DFT results

Q: What does DFT-PBEsol give for In3GaPAs3 in P1?
A: The calculated energy separation between the highest filled and lowest empty states is 0.020 eV.

Q: What does DFT-PBEsol give for substitutional barium on the strontium site in hexagonal SrAgSi in #194 (1-in-8 replacement)?
A: The energy of substitution is 0.14 eV.